With r²SCAN+D3(BJ), we obtain for an atomically thin sheet of monoclinic PtPd3Se8 (C2/m) (1 layer thick) an average nearest-neighbor distance ⟨dNN⟩ of 2.502 Å, a separation of the outermost nuclei along the surface normal of 2.666 Å and a unit-cell parameter a of 7.343 Å.

With PET-OMAD-S (machine-learned potential), we obtain for Na4CdHgSn2Se8 (P-42m) a shear modulus (VRH average) of 10.97 GPa, a Young's modulus E in the Hill approximation of 29.05 GPa, a frequency of the highest optical mode at Γ in the computed cell of 242.3 cm-1, a mixing enthalpy with respect to I-42m Na2HgSnSe4 and I-42m Na2CdSnSe4 of 0.105 meV atom⁻¹, a polycrystalline Poisson's ratio ν (Hill average) of 0.325 and a longitudinal wave speed cL in a polycrystal of 2.798 km/s.

With DFT (LDA), we obtain for an Ir-on-Si substitution (Ir(Si)) in β-trisilicon tetranitride (P63/m) (on 1 of 18 sublattice sites) a net spin magnetization integrated over the cell of 1 μB and a largest atomic spin magnetic moment of 0.301 μB.

Calculations on a neutral In vacancy (site 3 of 3) in a sheet of In7GaSe8 (32-atom cell, from the pure elements) with DFT (LDA) (remark: doubtful: it includes the strain energy of another functional's geometry) yield a defect formation energy of 2.50 eV.

Calculations on the (100) surface of Pd3Se (Cmcm) (3.8 Å film) with r²SCAN+SOC yield an electronic DOS in a window of about ±0.2 eV centered on the Fermi energy of 0.790 states/eV per atom.

With DFT (r2SCAN), we obtain for a neutral Te vacancy (V(Te)) (site 1 of 4) in rhombohedral MgCd6Se3Te4 (R3m) (42-atom supercell, elemental reference states) a defect formation energy of 2.79 eV.

With rev-vdW-DF2, we obtain for an atomically thin sheet of monoclinic LuInI6 (C2) (1 layer thick) an E_form of -1.16 eV/atom.

Calculations on a (11-20)-oriented hexagonal KCuTe surface (P-6m2) (film 11.0 angstroms in thickness) with DFT (r2SCAN) yield an E_surf of 0.38 J m⁻².

With optPBE-vdW, we obtain for a Mo-on-Al substitution (Mo(Al)) in hexagonal aluminium diboride (P6/mmm) (on 1 of 24 sublattice sites) (remark: doubtful) an electronic DOS in a window of about ±0.4 eV centered on the Fermi energy of 0.131 states/eV per atom.

Calculations on a Ga-on-Ge substitution (Ga(Ge)) (site 1 of 8) in orthorhombic Y4FeGe8 (Pmm2) (on 1 of 16 sublattice sites) with DFT (r2SCAN) yield a substitution energy E_sub of 0.11 eV.

Calculations on a neutral Cu vacancy (V(Cu)) (next to 10 Cu and 2 Ni) in trigonal Ni2Cu7 (P-31m) (cell size N_atoms = 27) with hybrid DFT (HSE06) yield an electronic DOS in a window of about ±0.4 eV centered on the Fermi energy of 0.337 states/eV per atom.

With r²SCAN+rVV10, we obtain for orthorhombic Co4Ni3 (Immm) a calculated energy gap of 0.00 eV.

Calculations on Cl substituting for Ru in RuAl2 (Fddd) (1 in 8) with DFT (PBEsol) (remark: doubtful: the moment doesn't fit the electron count, so bands are partly filled on this k-mesh) yield a calculated energy separation between the highest filled and lowest empty states of 0.000 eV.

Calculations on a (110)-oriented tetragonal ordered FeGe0.5Si0.5 surface (P4/mmm) (film 7.9 angstroms in thickness) with hybrid DFT (HSE06) yield a calculated energy gap of 0.00 eV.

Calculations on tetragonal Ba2Ca2P2O (I4/mmm) with optB88-vdW yield a shear modulus (VRH average) of 35.70 GPa, a Young's modulus E in the Hill approximation of 87.53 GPa, an elastic stiffness constant C11 of 115.0 GPa, an elastic stiffness constant C12 of 32.26 GPa, an elastic stiffness constant C13 of 22.87 GPa and an elastic stiffness constant C33 of 96.09 GPa.

Calculations on tetragonal Nb3Se2 (I4/mmm) with r²SCAN+D3(BJ) yield a unit-cell parameter a of 3.394 Å, a unit cell dimension c of 16.72 Å, a crystallographic density Dx of 7.530 g/cm³, an average nearest-neighbor distance ⟨dNN⟩ of 2.699 Å and an average spacing between adjacent layers of 8.359 Å.

With r²SCAN+D3(BJ), we obtain for monoclinic TaSn2S6 (C2/m) an E_form of -0.78 eV/atom.

Calculations on monoclinic YLuGe2O7 (C2) with DFT (PBEsol) yield a shear modulus (VRH average) of 47.70 GPa, a Young's modulus E in the Hill approximation of 127.5 GPa, a frequency of the highest optical mode at Γ in the computed cell of 909.6 cm-1, a mixing enthalpy with respect to C2/m Lu2Ge2O7 and C2/m Y2Ge2O7 of -2.509 meV atom⁻¹, a polycrystalline Poisson's ratio ν (Hill average) of 0.337 and a longitudinal wave speed cL in a polycrystal of 5.819 km/s.

With HSE12s, we obtain for the (101) surface of Fe2PtPdNi2 (P4/mmm) (5.1 Å film) (remark: doubtful: the run may have ended in a false, metastable or unconverged electronic or spin state) an electronic DOS in a window of about ±0.2 eV centered on the Fermi energy of 0.315 states/eV per atom, a spin polarization around the Fermi energy of -12.45 % and a largest atomic spin magnetic moment of 3.503 μB.

With DFT (PBEsol), we obtain for a (100)-oriented tetragonal KNaCdSnS4 surface (I-4) (film 10.5 angstroms in thickness) an E_vac − E_CBM of 4.14 eV.

With hybrid DFT (HSE06), we obtain for KNaO (P3m1) a cell volume per atom of 19.3 A^3/atom.

With DFT (r2SCAN), we obtain for Se substituting for S in Sc2SbS (R-3m) (1 in 7) an electronic DOS in a window of about ±0.4 eV centered on the Fermi energy of 0.439 states/eV per atom.

Calculations on a thin film exposing the (10-10) face of Y2RhGa3 (ca. 14 Å thick, in the ordered crystal's own setting, outermost Ga sites occupied by Al) with hybrid DFT (HSE06) yield an electronic DOS in a window of about ±0.2 eV centered on the Fermi energy of 0.345 states/eV per atom.

With DFT (r2SCAN), we obtain for In substituting for Hg (site 3 of 3) in Cd4Hg3ZnS8 (Pm) (16.7% In) a unit-cell parameter a of 10.13 Å, a b of 4.126 Å, a unit cell dimension c of 10.16 Å, a mean dopant-site bond length (CN = 4) of 2.507 Å and an atomic volume change ΔΩ/Ω0 of 0.950 %.

Calculations on cubic LiZrRhSn (F-43m) with PET-OMAD-S (machine-learned potential) (remark: without LO-TO splitting) yield a highest optical phonon frequency at Γ of 382 cm-1.

Calculations on Ag2HgSiS3Se (Cm) with PET-MAD-S 1.6 (machine-learned potential) yield a lowest optical phonon frequency at Γ (imaginary shown as negative) of 22.14 cm-1.

With DFT (r2SCAN), we obtain for a (0001)-oriented rhombohedral VW8Mo4 surface (R-3m) (film 11.7 angstroms in thickness) an E_surf of 3.49 J m⁻².

With r²SCANh, we obtain for monoclinic barium orthothiosilicate (P21/m) a calculated maximum gap around the Fermi energy of 4.180 eV and a calculated energy separation between the highest filled and lowest empty states of 4.180 eV.

Calculations on a Si-on-Ni substitution (Si(Ni)) (site 1 of 2) in rhombohedral SrNi4O8 (R-3m) (on 1 of 8 sublattice sites) with PBEsol+DMFT yield a max. long-lived d moment (PM state) of 1.679 μB and a maximum instantaneous local moment of a d shell of 1.772 μB.

Calculations on a neutral Te vacancy (V(Te)) (site 3 of 5) in rhombohedral ordered Mg0.8Cd0.2Te (R3m) (30-atom supercell, elemental reference states) with r²SCAN+D3(BJ) (remark: doubtful: it includes the strain energy of another functional's geometry) yield a defect formation energy of 4.31 eV.

With DFT (r2SCAN), we obtain for a Fe-on-Cu substitution (Fe(Cu)) in orthorhombic CoAg2Cu (Pmm2) (on 1 of 8 sublattice sites) (remark: doubtful: the cells may be in different spin or electronic states, so their differences needn't come from the stated change) a substitution energy E_sub of -0.23 eV.

With DFT (LDA), we obtain for a (111)-oriented cubic elemental selenium surface (Pm-3m) (film 9.7 angstroms in thickness) (remark: doubtful) an electronic DOS in a window of about ±0.2 eV centered on the Fermi energy of 0.452 states/eV per atom.